Calculated properties

InGaSb2 (Cm), (010) surface, 5.8 Å thick by PBEsol → calculated Eg 0.00 eV [experimental value: bulk Ga0.5In0.5Sb (alloy, F-43m): band gap 0.34 eV]
Si2CGe (Cm), (010) surface, 6.8 Å thick by RPBE → calculated Eg 0.33 eV
hexagonal InN by HSE06 → calculated Eg 0.75 eV [experimental value: band gap 0.7 eV (300 K, direct)]
rock-salt YN (Fm-3m) by PBEsol (remark: doubtful: the gap is so narrow that the bands may be crossed or inverted) → calculated Eg 0.12 eV [experimental value: band gap 1.5 eV]